DFT results

crystal, symmetry, system, theory, result
Ga2 Pd1 Y1(010) slab, Cmcm, 10.0 Å film, PBEsol+DMFT, largest lasting moment of a d shell in the paramagnet 0.024 μB; largest instantaneous moment of a d shell 0.779 μB; mass enhancement of the quasiparticles 1.005
A15 Nb3Ir, -, "substitutional Ga on the Ir site (GaIr), 25% Ga", PBEsol+DMFT, largest lasting moment of a d shell in the paramagnet 0.106 μB; largest instantaneous moment of a d shell 1.729 μB
Ru1 Si3 Sr1, I4mm, -, PBEsol+DMFT, largest lasting moment of a d shell in the paramagnet 0.078 μB; largest instantaneous moment of a d shell 1.389 μB
CoNi2Al2, -, "(10-11) film, about 9 Å thick (on the ordered crystal's own axes), with Si for the outermost Al", PBEsol+DMFT, largest lasting moment of a d shell in the paramagnet 0.402 μB; largest instantaneous moment of a d shell 1.385 μB; mass enhancement of the quasiparticles 1.778
CuAl2-type FeGe2, -, "substitutional Li on the Ge site (LiGe), 1 in 16", PBEsol+DMFT, largest lasting moment of a d shell in the paramagnet 1.060 μB; largest instantaneous moment of a d shell 1.954 μB
Mg1 Rh6 Si4, P-6m2, "substitutional Sb on the Si site (SbSi) (9-fold site), 1 in 12", PBEsol+DMFT, largest lasting moment of a d shell in the paramagnet 0.046 μB; largest instantaneous moment of a d shell 1.163 μB
RuO2, Pa-3, -, PBEsol+DMFT, largest lasting moment of a d shell in the paramagnet 0.526 μB; largest instantaneous moment of a d shell 1.676 μB
Fe1 Pt1 Rh2(100) slab, I-4m2, 7.6 Å film, PBEsol+DMFT, largest lasting moment of a d shell in the paramagnet 2.925 μB; largest instantaneous moment of a d shell 3.056 μB
Fe1 Ir4 P3 Y2, C222, "substitutional Co on the Ir site (CoIr) (site 2 of 3), 1 in 12", PBEsol+DMFT, largest lasting moment of a d shell in the paramagnet 2.186 μB; largest instantaneous moment of a d shell 2.502 μB
Ba2 Ni1 Pt1, R3m, "neutral Ni-site vacancy (VNi), 28-atom cell", PBEsol+DMFT, largest lasting moment of a d shell in the paramagnet 0.169 μB; largest instantaneous moment of a d shell 0.952 μB
Cl1 Co1 F1, P2_1/m, "2D form, 2 layers", PBEsol+DMFT, largest lasting moment of a d shell in the paramagnet 2.909 μB; largest instantaneous moment of a d shell 2.925 μB
Co1 Pt3, Pm-3m, "substitutional Al on the Co site (AlCo), 1 in 8", PBEsol+DMFT, largest lasting moment of a d shell in the paramagnet 1.675 μB; largest instantaneous moment of a d shell 1.928 μB